DFT results

| formula | case | theory | remark | result |
|---|---|---|---|---|
| O-deficient, Dy-doped monoclinic ZrO$_{2}$ (P21/c), 12.5% of cation sites holding Dy and 3.12% of O sites empty for charge neutrality | fully relaxed, single Zr$_{28}$Dy$_{4}$O$_{62}$ SQS | r2SCAN+rVV10 | - | mean Bader charge of Dy 2.20 e; mean Bader charge of Zr 2.67 e; mean Bader charge of O -1.35 e |
| O-deficient, Dy-doped monoclinic ZrO$_{2}$ (P21/c), 18.8% of cation sites holding Dy and 4.69% of O sites empty for charge neutrality | fully relaxed, single Zr$_{26}$Dy$_{6}$O$_{61}$ SQS | r2SCAN+rVV10 | - | mean Bader charge of Dy 2.20 e; mean Bader charge of Zr 2.67 e; mean Bader charge of O -1.35 e |
| vacancy-compensated Dy-doped Pca2₁ HfO$_{2}$, Dy on 18.8% of cation sites and vacancies on 4.69% of O sites | fully relaxed, single Hf$_{26}$Dy$_{6}$O$_{61}$ SQS | r2SCAN+rVV10 | the polar phase is strongly distorted | mean Bader charge of Dy 2.21 e; mean Bader charge of Hf 2.72 e; mean Bader charge of O -1.38 e |